orthorhombic BaNiIn2 (Cmcm, no. 63) / r2SCAN / wavelength of the reflectance dip: 580 nm / reflectance R(λ_dip): 42 %
Pt2Zn3 (Fdd2) / r2SCAN / wavelength of the reflectance dip: 480 nm / reflectance R(λ_dip): 44 %
BaAuAl2 (R-3m) / r2SCAN / wavelength of the reflectance dip: 530 nm / reflectance R(λ_dip): 34 %
tetragonal La3YRu8P8 (P4/mmm, no. 123) / r2SCAN / wavelength of the reflectance dip: 630 nm / reflectance R(λ_dip): 42 %
orthorhombic Ti5NbRh6 (Immm, no. 71) / r2SCAN / wavelength of the reflectance dip: 470 nm / reflectance R(λ_dip): 51 %
orthorhombic Ba6AuZn5 (Cmmm, no. 65) / r2SCAN / wavelength of the reflectance dip: 650 nm / reflectance R(λ_dip): 47 %
tetragonal PaTc2Ga (P4/mmm, no. 123) / r2SCAN / wavelength of the reflectance dip: 650 nm / reflectance R(λ_dip): 51 %
hexagonal LaCo2Al9 (P6/mmm, no. 191) / r2SCAN / wavelength of the reflectance dip: 460 nm / reflectance R(λ_dip): 50 %
AlB2-type MgB2 / r2SCAN / wavelength of the reflectance dip: 480 nm / reflectance R(λ_dip): 34 %
orthorhombic Ba2AuSn3 (Fmmm, no. 69) / r2SCAN / wavelength of the reflectance dip: 460 nm / reflectance R(λ_dip): 39 %
tetragonal Dy2InGe2 (P4/mbm, no. 127) / r2SCAN / wavelength of the reflectance dip: 530 nm / reflectance R(λ_dip): 50 %
PrCuSi (P63/mmc) / r2SCAN / wavelength of the reflectance dip: 490 nm / reflectance R(λ_dip): 28 %